DFT results

Fe2Co3Ge in P-3m1 was studied in r2SCAN meta-GGA (remark: metallic, and in good metals electrons carry most of the heat), where its bulk modulus divided by modulus of rigidity equals 1.90, its longitudinal sound velocity vL equals 6.37 km/s, its transverse wave speed cT equals 3.54 km/s, its Debye sound velocity vD equals 3.95 km/s, its θ_Debye equals 519 K and its minimum lattice contribution to the thermal conductivity equals 1.5 W/mK.

Within r2SCAN meta-GGA, orthorhombic ordered Ta₀.₀₆₂₅Nb₀.₉₃₇₅ in Cmmm is found to have a Ta 5d projected DOS at the Fermi level (states/eV per Ta atom) of 1.18 and a Nb 4d projected DOS at the Fermi level (states/eV per Nb atom) of 1.17.

Within r²SCAN+rVV10, orthorhombic CsTl₂AgBr₄ in Cmcm is found to have a V/N of 36.4 A^3/atom.

C12H8BrCuN2 in P-1 was studied in r²SCAN+rVV10, where its average Bader volume of N equals 12.9 Å³, its average Bader volume of H equals 6.5 Å³, its average Bader volume of Cu equals 14.6 Å³, its average Bader volume of C equals 11.0 Å³ and its average Bader volume of Br equals 38.5 Å³.

tetragonal Ca₅Au₄Zn in P4/mmm was studied in r2SCAN meta-GGA, where its average Bader volume of Ca equals 14.1 Å³, its average Bader volume of Au equals 33.5 Å³ and its average Bader volume of Zn equals 31.7 Å³.

Within r2SCAN meta-GGA, tetragonal Dy₂Pd₂In in P4/mbm is found to have an elastic tensor component C11 of 134 GPa, an elastic tensor component C12 of 76.8 GPa, an elastic tensor component C13 of 75.9 GPa, an elastic tensor component C33 of 126 GPa, an elastic tensor component C44 of 45.5 GPa and an elastic tensor component C66 of 41.8 GPa.

Within r2SCAN meta-GGA, hexagonal Ni₇Ga in P6̄m2 is found to have an unscreened plasma frequency of 4.52 eV, an rms band velocity at the Fermi level of 2.49 ×10⁵ m/s, a ρλ of 8.15 ×10⁻¹⁶ Ω m², a minimum plasma energy ħω_p of 4.23 eV, a largest principal value of ωp of 5.05 eV and a ρλ product along the best axis of 6.00 ×10⁻¹⁶ Ω m².

orthorhombic Sr₃Pd₂Cu₃ in Cmcm was studied in r2SCAN meta-GGA, where its Sr 4d projected DOS at the Fermi level (states/eV per Sr atom) equals 0.37, its Pd 4d projected DOS at the Fermi level (states/eV per Pd atom) equals 0.13 and its Cu 3d projected DOS at the Fermi level (states/eV per Cu atom) equals 0.078.

NpCu5Al7 in Imm2 was studied in r2SCAN meta-GGA, where its magnitude of the spin contribution to the neptunium magnetic moment in the presence of SOC equals 3.46 μB.

Within r2SCAN meta-GGA, Pt2B in Pnnm is found to have a DOS(EF) (with SOC) of 0.23 per eV per atom and a spin-orbit-corrected cohesive energy E_coh of 5.74 eV atom⁻¹.

Within r2SCAN meta-GGA, monoclinic NaAgZrS₃ in P2₁/m is found to have a me* of 1.60 mₑ.

Within r2SCAN meta-GGA, trigonal Sc₃Au₄Zn₂In₂ in P3̄m1 is found to have a V/N of 19.9 A^3/atom.